(Na, Ta) co-substituted perovskite BaTiO3 (4 Na on Ba sites and 4 Ta on Ti sites per 8 formula units), single quasirandom supercell relaxed to zero stress, Cc, pseudocubic axes ordered a ≤ b ≤ c / PBEsol on r2SCAN+rVV10 geometries (remark: this method missed its lab check) / optical permittivity along a: 5.59 / optical permittivity along b: 5.48 / optical permittivity along c: 5.48
anatase TiO2 supercell of 16 formula units with 1 Ti replaced by Gd and 1 H added interstitially, lowest-energy configuration found, zero stress, space group Pm, axes of the ideal anatase cell with a ≤ b / PBEsol on r2SCAN+rVV10 geometries (remark: this method missed its lab check) / optical permittivity along a: 6.38 / optical permittivity along b: 6.47 / optical permittivity along c: 5.94
Be-substituted rocksalt CaO (1 Be_Ca per 16-f.u. cell), fully optimized at 0 GPa, space group R3m, pseudocubic axes chosen so that a ≤ b ≤ c / DFT (LDA) (remark: the same calculation in PBEsol on the r2SCAN+rVV10 structure missed its lab check) / optical permittivity along a: 3.82 / optical permittivity along b: 3.82 / optical permittivity along c: 3.82
TiO2 (anatase, 32 f.u.) with 2 of the Ti sites occupied by Al and 1 of the O sites vacant, energetically most favorable arrangement found, stress-free (C2/m), referred to the ideal anatase cell with a ≤ b / DFT (LDA) (remark: the same calculation in PBEsol on the r2SCAN+rVV10 structure missed its lab check) / optical permittivity along a: 6.50 / optical permittivity along b: 6.37 / optical permittivity along c: 5.98
perovskite-phase BaZrO3 with Cd occupying 1 of the Ba sites in 8 formula units, σ = 0, Pm, pseudocubic axes sorted a ≤ b ≤ c / DFT-PBEsol (remark: the same calculation in PBEsol on the r2SCAN+rVV10 structure missed its lab check) / optical permittivity along a: 4.98 / optical permittivity along b: 5.08 / optical permittivity along c: 4.95
anatase TiO2 with 2 Y for Ti and 1 W for Ti in 16 formula units, lowest arrangement found, stress-free, space group P1, the ideal anatase cell's axes a ≤ b / PBEsol on r2SCAN+rVV10 geometries (remark: this method missed its lab check) / optical permittivity along a: 6.20 / optical permittivity along b: 6.00 / optical permittivity along c: 5.55
anatase TiO2 supercell of 16 formula units with 1 Ti replaced by Nd and 1 H added interstitially, lowest-energy configuration found, zero stress, space group Pm, axes of the ideal anatase cell with a ≤ b / DFT (LDA) (remark: the same calculation in PBEsol on the r2SCAN+rVV10 structure missed its lab check) / optical permittivity along a: 6.56 / optical permittivity along b: 6.36 / optical permittivity along c: 5.89